Calculated properties

SrYPt2P2 (P-3m1), (11-20) facet, 6.1 Å film by DFT (LDA) => work function 3.95 eV
Cu2InSe2S (Cc), (0 1 0) facet, 5.9 Å film by HSE12s => work function 6.18 eV
TiSiGe (Fdd2), (010) surface, 4.3 Å film by DFT-PBEsol => work function 4.23 eV
SrCuMnSe3 (P2_1/m), (0 1 0) facet, 3.9 Å film by BEEF-vdW => work function 4.92 eV